Al<sub>12</sub>Pt<sub>3</sub>Co in P4/mmm was studied in HSE06, where its calculated band gap equals 0.00 eV.
Ir<sub>2</sub>W<sub>3</sub>Zr<sub>3</sub> in Pmm2 (constrained to the Zr<sub>3</sub>Nb<sub>3</sub>Ir<sub>2</sub> lattice) was studied in HSE06, where its calculated band gap equals 0.00 eV.